2H-tungsten disulphide (P63/mmc), chlorine incorporated on the sulfur sublattice (ClS), 2H polytype, experimental lattice constants, charge state +1 / r2SCAN (remark: such values missed their lab check, which had only other elements) / initial-state E_B(defective) − E_B(pristine) for W 4f, averaged over 3 atoms 2.5 Å from the defect center: 0.71 eV / average initial-state S 2p core-level shift (CLS, binding-energy scale) from pristine bulk for 6 atoms in the shell 3.2 Å from the defect center, lower in value of the shell's 2 environments: 0.46 eV / initial-state S 2p core-level binding energy shift relative to the pristine crystal for an atom 3.2 Å from the defect center (higher value of 2 inequivalent site types at that distance): 0.53 eV / initial-state E_B(defective) − E_B(pristine) for S 2p, averaged over 3 atoms 3.5 Å from the defect center: 0.21 eV / initial-state E_B(defective) − E_B(pristine) for W 4f, averaged over 2 atoms 4.0 Å from the defect center: 0.43 eV / initial-state E_B(defective) − E_B(pristine) for S 2p, averaged over 4 atoms 4.5 Å from the defect center: 0.49 eV
2H-tungsten diselenide (P63/mmc), chlorine–oxygen defect pair (ClSe–OSe), 2H polytype, experimental lattice constants, charge state +1 / r2SCAN (remark: such values missed their lab check, which had only other elements) / initial-state E_B(defective) − E_B(pristine) for W 4f, averaged over 3 atoms 1.8 Å from the defect center: 0.96 eV / initial-state E_B(defective) − E_B(pristine) for Se 3d, averaged over 6 atoms 3.5 Å from the defect center: 0.45 eV / initial-state E_B(defective) − E_B(pristine) for Se 3d, averaged over 5 atoms 3.8 Å from the defect center: 0.44 eV